Computed values

Calculations on tetragonal LaPdGeC (#129) with GGA-PBEsol yield a lowest Γ-point phonon frequency excluding acoustic modes (imaginary reported as negative) of 85.72 cm-1, an ab-plane electron-phonon resistivity at 300 K of 49.93 uOhm cm, a phonon-limited resistivity along the c axis at 300 K of 40.82 uOhm cm, a λ of 0.643 and a mean free path of electrons at 300 K of 4.337 nm.
With PET-MAD-S 1.6 (machine-learned potential), we obtain for tetragonal CdZnSi2As4 (#82) (+2% biaxial strain in the (100) plane) an average volume per atom of 23.2 Å3/atom.
With r2SCANh, we obtain for tetragonal Cu2ZnSnS4 (#121) (+2.25% uniaxial strain along [100]) a computed band gap of 1.01 eV.
Calculations on rhombohedral SnZnS2 (#160) with r2SCAN+rVV10 yield a conduction-band effective mass of 0.49 mₑ.
With GGA-PBEsol, we obtain for orthorhombic Sc4Sb2AsTe (#65) a density of electronic states g(E) within roughly 0.2 eV on either side of the Fermi level of 0.346 states/eV per atom, an isotropic shear modulus μ (Hill approximation) of 44.60 GPa, a VRH-averaged elastic modulus E of 112.0 GPa, a ν_H of 0.255, a polycrystalline longitudinal elastic wave velocity v_l of 4.931 km s⁻¹ and a v_t (polycrystal) of 2.827 km s⁻¹.
Calculations on tetragonal Ca2AgAu3In2 (#115) with HSE yield a computed band gap of 0.00 eV.
Calculations on hexagonal Cu5Si (#189) (-2% uniaxial strain along [11-20]) with HISS yield an average volume per atom of 11.9 Å3/atom.
With mBEEF, we obtain for cubic Co3NiMn4 (#229) a density of electronic states g(E) within roughly 0.2 eV on either side of the Fermi level of 0.639 states/eV per atom, a spin polarization near E_F of 64.07 % and a max. atomic spin moment m_s of 3.350 μ_B.